Calculated properties

Compound	Symmetry	Method	Volume per atom [Å^3/atom]
Mg2Ga2O5	P2_1/m, monoclinic	DFT-PBE	12.3